DFT (LDA) predicts that C1 N2 Ta6 (P312, #149) (uniaxially strained by +1.2% along [0001]) has an average volume per atom of 13 A^3/atom.